orthorhombic Mg2C3 (space group Pnnm, no. 58), molybdenum-on-magnesium substitution (Mo_Mg), 1 of 16 replaced
functional: r²SCAN
lattice constant a: 5.212 Å
lattice constant b: 6.452 Å
c: 3.705 Å
⟨dNN⟩ (dopant site, 5-fold coordination): 2.156 Å
volume change per atom: -0.544 %

rhombohedral MgHg2ZnS4 (space group R3m, no. 160), gallium-on-zinc substitution (Ga_Zn), 1 of 4 replaced
functional: HSE06
computed width of the largest electronic gap close to EF: 1.178 eV
computed electronic gap between occupied and empty levels: 0.000 eV

Cr5Mn (space group C2/m)
functional: LDA
computed electronic band gap: 0.00 eV

triclinic CdZn7SeTe7 (space group P1, no. 1), neutral tellurium antisite on the zinc site (Te_Zn) (site 6 of 7), periodic cell with 32 atoms
functional: GW (G0W0@PBE)
computed width of the largest electronic gap close to EF: 1.075 eV
computed electronic gap between occupied and empty levels: 1.075 eV

rhombohedral Rb3PoH (space group R-3m, no. 166), neutral rubidium self-interstitial (Rb_i), 35-atom supercell, elemental reference states
functional: PBEsol
formation energy: 1.97 eV

W3Mo4 (space group C2/m), (110) surface, 8.6 Å film
functional: r²SCAN
average DOS within approximately ±0.2 eV of the Fermi level: 0.770 states/eV per atom

cubic NbCr (space group Pm-3m, no. 221), (110) surface plane, 10.8 Å thick
functional: LDA
average DOS within approximately ±0.2 eV of the Fermi level: 1.139 states/eV per atom

MnPd9Au2 (space group P4/mmm)
functional: SCAN+rVV10
average DOS within approximately ±0.4 eV of the Fermi level: 0.925 states/eV per atom
spin polarisation in the vicinity of the Fermi level: -17.84 %
largest atomic spin magnetic moment: 4.150 Bohr magnetons

fluorite-type RaF2, (110) surface plane, 9.0 Å thick
functional: HISS
computed electronic band gap: 7.75 eV

tetragonal Co4Zn (space group I4/m, no. 87)
functional: MACE-MPA-0 (machine-learned potential)
G_VRH: 66.03 GPa
polycrystalline Young's modulus (Hill): 175.4 GPa
elastic modulus C11: 245.6 GPa
elastic modulus C12: 124.3 GPa
elastic modulus C13: 144.7 GPa
elastic modulus C33: 217.7 GPa

hexagonal TmPtP (space group P-6m2, no. 187)
functional: HISS
average DOS within approximately ±0.4 eV of the Fermi level: 0.973 states/eV per atom
spin polarisation in the vicinity of the Fermi level: -69.48 %
largest atomic spin magnetic moment: 1.222 Bohr magnetons

orthorhombic NbIr (space group Pmma, no. 51), (001) surface plane, 9.6 Å thick
functional: r²SCAN
remark: doubtful
specific surface energy: 2.32 J/m²